rev-vdW-DF2 predicts that monolayer boron phosphide on a polar monolayer of CuInP2Se6 (2×2 on 1×1 cells, the polar layer strained to fit, as the polar layer's dipole switches from away from boron phosphide to toward it) (remark: not checked against measurements; sensitive to the choice of valence shells) has a ΔE of -1.38 meV/Å².
r²SCAN+rVV10 predicts that monolayer boron phosphide on a polar monolayer of α-In2Se3-type Ga2Se3 (2×2 on √3×√3 cells, rotated by 30°, the polar layer strained to fit, as the polar layer's dipole switches from away from boron phosphide to toward it) (remark: not checked against measurements) has a ΔE of 0.73 meV/Å², a variation of the out-of-plane electrostatic potential step Δφ (upper vacuum minus lower vacuum) of 2.536 V, a change in the valence band offset (boron phosphide's edge minus the polar layer's) of -1.185 eV, a change in the conduction band offset (boron phosphide's edge minus the polar layer's) of -1.706 eV and a change in the mean electrostatic potential at boron phosphide's atoms relative to the polar layer's of 1.199 V.